Calculations on an ordered monolayer of the thiol C7H8S (R-SH → RS* + ½ H2, R = benzyl) on bare Au(111) substrate (3.43 molecules per nm², 1 per cell) with r2SCAN+rVV10 on rev-vdW-DF2 geometries (remark: not checked against measurements; without the herringbone reconstruction) yield a Φ_bare of 5.26 eV. With optB88-vdW on rev-vdW-DF2 geometries, we obtain for an ordered monolayer of the alkyne C14H26 (R-C≡CH → RCC* + ½ H2, R = dodecyl) on bare Mo(110) substrate (3.58 molecules per nm², 1 per cell) (remark: not checked against measurements; noisy by about 0.05 eV) a Φ_bare of 4.85 eV. With rev-vdW-DF2, we obtain for an ordered monolayer of the thiol C6H6S (R-SH → RS* + ½ H2, R = phenyl) on bare Cu(100) (5.26 molecules per nm², 2 per cell) (remark: not checked against measurements) a Φ_bare of 4.81 eV. Calculations on an ordered monolayer of the amine C6H7N (R-NH2 → RNH2*, R = phenyl) on bare Ru(0001) (4.54 molecules per nm², 2 per cell) with rev-vdW-DF2 (remark: not checked against measurements) yield a Φ_bare of 5.33 eV. Calculations on an ordered monolayer of the thiol C2H6S (R-SH → RS* + ½ H2, R = ethyl) on bare Ag(111) substrate (4.63 molecules per nm², 1 per cell) with BEEF-vdW on rev-vdW-DF2 geometries (remark: not checked against measurements) yield a Φ_bare of 4.65 eV. Calculations on an ordered monolayer of the amine C12H27N (R-NH2 → RNH2*, R = dodecyl) on bare W(110) substrate (4.72 molecules per nm², 1 per cell) with optB88-vdW on rev-vdW-DF2 geometries (remark: not checked against measurements; noisy by about 0.05 eV) yield a Φ_bare of 5.07 eV. With optB88-vdW on rev-vdW-DF2 geometries, we obtain for an ordered monolayer of the phosphonic acid C12H27O3P (R-PO(OH)2 → RPO3* + H2, R = dodecyl) on bare Ta(110) substrate (3.72 molecules per nm², 2 per cell) (remark: not checked against measurements; noisy by about 0.05 eV) a Φ_bare of 4.99 eV.